Computed values

| Crystal | Space group | System | Method | Work function Φ [eV] |
|---|---|---|---|---|
| Cu2Sb-type MnAlGe | P4/nmm | (111) surface | r2SCAN | 4.45 |